Calculated properties

orthorhombic cadmium hafnium oxide (CdHfO3) in Cmcm | hybrid DFT (HSE06) | calculated minimum direct band gap 4.234 eV
RhGaS in Pmn21, +2% uniaxial strain along [010], other dimensions held | DFT (PBEsol) | E_strained − E_unstrained 4.746 meV per atom | uniaxial tensile stress (negative in compression) 4.742 GPa
ScZrRhCu in F-43m, +1.5% biaxial strain in the (001) plane | PET-OMAD-S (machine-learned potential) (remark: without LO-TO splitting) | highest optical phonon frequency at Γ 241 cm^-1
hexagonal cadmium magnesium oxide (CdMgO2) in P6_3/mmc | SCAN+rVV10 | formation energy -1.41 eV per atom